Calculated properties

DFT-LDA predicts that a (110)-oriented surface of Fe2CoCu (Pmmm, #47) (slab thickness = 8.0 Å) has a surface energy of 2.62 J/m².